Computed values

compound	symmetry	case	theory	remark	calculated bandgap energy [eV]	experiment
Li8S3O	Pm-3m	+0.75% biaxial strain in the (001) plane	DFT-r2SCAN	-	3.54	-
MnAl	Pm$\bar{3}$m	-	DFT (LDA)	not the ground state	0.00	-
LaIr3Pb2	P6/mmm	-	DFT-PBEsol	-	0.00	-
MnPTe$_{3}$	C2/m	under biaxial strain of -1% in the (001) plane	vdW-DF	-	0.00	-
W$_{3}$Ru$_{3}$AlSi$_{2}$	P$\bar{6}$2m	-	LAK	-	0.00	-
InGaAl2S6	R3	-	PBE0@PBE	-	3.34	-
4H-Ge	-	under biaxial strain of +4.5% in the (0001) plane, other dimensions fixed	GFN1-xTB (tight binding)	-	0.00	-
HgAl2Te4	I-4	at 4 GPa	DFT-HSE06	-	1.57	-
β-quartz GeO$_{2}$	P6$_{2}$22	-	PBE+D3(BJ)	-	3.11	GeO2 (amorphous): optical gap 5.63 eV
Ga$_{2}$Al$_{2}$SbPAs$_{2}$	C2	-	DFT (LDA)	-	0.64	-
Zn$_{2}$Ge$_{3}$Pb$_{3}$O$_{8}$	P4mm	-	rev-vdW-DF2	-	0.18	-
tetragonal ZrO$_{2}$	-	under biaxial strain of -3.6% in the (110) plane, other dimensions fixed	HSE06@PBE	-	5.92	unstrained ZrO2 (tetragonal, P42/nmc): band gap 5.8 eV
Sn$_{3}$GeSi$_{2}$N$_{8}$	Pm	under biaxial strain of -2% in the (001) plane	DFT-PBE	-	1.02	-
stannite Cu2CdSnSe4	I-42m	-1.6% biaxial strain in the (001) plane	DFT-HSE06	-	0.60	unstrained Cu2CdSnSe4 (tetragonal, I-42m): band gap 0.96 eV
Rb$_{3}$TaO$_{8}$	I$\bar{4}$2m	fixed Cs$_{3}$TaO$_{8}$ cell	DFT-PBEsol	-	3.01	-
Sc$_{2}$S$_{2}$Se	I$\bar{4}$m2	under 1.5 GPa	GW (G0W0 from PBE)	doubtful: the step to a band edge, which was taken from another method's bands, may not hold here	1.47	-
In$_{2}$GaAs$_{3}$	Imm2	-	DFT-r2SCAN	-	0.23	-
Si$_{2}$GeP$_{4}$	P2$_{1}$/m	ε_[001] = +3%, uniaxial	PBE+D3	-	0.00	-
Mo$_{2}$NbN$_{3}$	P$\bar{6}$	ε_[0001] = -1.5%, uniaxial	DFT-PBEsol	-	0.00	-
MgAlSe$_{2}$I	P2/m	under +3.6% shear between [001] and [010]	DFT-PBEsol	-	1.03	-
In$_{2}$Al$_{2}$N$_{3}$As	Cm	+2.4% [010] uniaxial strain, lateral dimensions fixed	LAK	doubtful: so small a gap may close between the k-points	0.02	-
K$_{2}$AgSbBr$_{6}$	Fm$\bar{3}$m	under 1 GPa	HSE06@PBE	-	1.45	-
W$_{3}$MoSe$_{6}$Te$_{2}$	Pmm2	under +1.8% shear between [010] and [001]	DFT (LDA)	-	0.73	-
ZrSSe	P3m1	+2.4% [11$\bar{2}$0] uniaxial strain, lateral dimensions fixed	PBE+D3(BJ)	-	0.48	ZrSSe (P-3m1): band gap 1.46 eV (single crystal, n-type, approximate)